Formula & System & Method & Result \\
\hline
one Re atom on a free-standing octahedral (1T) ZrS2 monolayer missing one S atom from the upper face and a nearest S atom from the lower face & at the energy maximum along the penetration reaction coordinate & r²SCAN+rVV10 & distance of the atom from the monolayer mid-plane 0.07 Å; net Bader charge of Re -0.45 e; distance of closest approach between Re and S atoms 2.37 Å; distance of closest approach between Re and Zr atoms 2.44 Å; energy cost of deforming the sheet 1.71 eV \\
one P atom on free-standing monolayer 1H-WS2 with two S vacancies, one in each face and as close as they can be & at its landing spot on the sheet & r²SCAN+rVV10 & guest–midplane distance 1.51 Å; net Bader charge of phosphorus -0.56 e; m_P within the PAW augmentation sphere 0.19 Bohr magnetons; minimum guest-to-sheet phosphorus–tungsten distance r_min 2.35 Å; maximum atomic displacement in the sheet 0.23 Å; total spin magnetic moment 1 Bohr magnetons \\